First-principles data

Calculations on La2NiZnO6 in R-3 (+3% uniaxial strain along [0001], other dimensions held) with DFT (PBEsol) yield an E_strained − E_unstrained of 8.231 meV atom⁻¹ and a longitudinal stress in uniaxial tension (+) or compression (−) of 7.801 GPa.